Task: estimate the optB88-vdW//r2SCAN+rVV10 result for the reaction Mo(CO)6 → Mo(CO)5* + CO on HfO2 (amorphous, 6.7 surface F per nm²) (1.19 nm² surface unit cell) (remark: r2SCAN+rVV10 missed its lab check on barriers; one patch of a glass that a learned potential made; the slab has a lower form).
Answer: transition-state energy (relative to the separated reactants) 0.41 eV

Q: What does rev-vdW-DF2//r2SCAN+rVV10 give for the reaction [C8H18O3P]H* + Ru(EtCp)2 → [C8H18O3P]Ru(EtCp)* + EtCpH (Ru(EtCp)2 = bis(ethylcyclopentadienyl)ruthenium) at a full inhibitor layer of octylphosphonic acid (bound by OctPO3H2 → PC8H18O3* + ½ H2; 5.7 per nm²), less one molecule per cell, on bare Ru(0001) (1.57 nm² cell) (remark: not checked against measurements; a higher saddle may lie on the way; an inhibitor lifts off the surface, over an unknown barrier; an unconfirmed saddle; the reference layer relaxed to a lower form)?
A: The transition-state energy (relative to the separated reactants) is 2.82 eV and the activation barrier (from the adsorbed state) is 3.43 eV.